## CoNi2Al3(1 1 0) [P4/mmm], 6.0 Å thin film
MEAM (force field) results
surface energy γ: 1.50 J/m^2

## willemite-II Si3N4 [I-43d], C_N defect, 6.25% C-doped
PBE0 results
remark: doubtful
calculated widest DOS gap near the Fermi level E_F: 3.204 eV
experimental value: undoped Si3N4 (amorphous): band gap 5.0 eV (298 K)